- C10H7ClN4 (space group P-1): r2SCAN+rVV10 electrons per atom (filled shells, Cl 3p) 5.1, band centre from the valence band top (filled shells, Cl 3p) -3.19 eV
- Mg2MnRh9 (space group P4/mmm): DFT-r2SCAN electrons per atom (filled shells, Mn 3d) 5.5, band centre from the Fermi level (filled shells, Mn 3d) -2.88 eV, electrons per atom (filled shells, Rh 4d) 8.4, band centre from the Fermi level (filled shells, Rh 4d) -2.57 eV
- Pd-Pt-Zn compound PdPtZn₆ (space group P4/mmm): DFT-r2SCAN electrons per atom (filled shells, Pd 4d) 9.6, band centre from the Fermi level (filled shells, Pd 4d) -3.57 eV, electrons per atom (filled shells, Pt 5d) 9.4, band centre from the Fermi level (filled shells, Pt 5d) -3.73 eV, electrons per atom (filled shells, Zn 3d) 10, band centre from the Fermi level (filled shells, Zn 3d) -7.83 eV
- C₂₀H₂₀Br₄I₂N₄ (space group P-1): r2SCAN+rVV10 electrons per atom (filled shells, C 2p) 2.7, band centre from the valence band top (filled shells, C 2p) -5.50 eV, electrons per atom (filled shells, H 1s) 0.7, band centre from the valence band top (filled shells, H 1s) -5.90 eV, electrons per atom (filled shells, N 2p) 3.3, band centre from the valence band top (filled shells, N 2p) -4.51 eV